First-principles data

Task: estimate the PBEsol result for PtNiMo2 (P2/m, no. 10) (2/2 superlattice).
Answer: ΔHf -0.2 eV per atom

Q: What does r2SCAN give for PbSnIr2 (P-6m2, no. 187)?
A: The ΔHf is 0.0 eV per atom.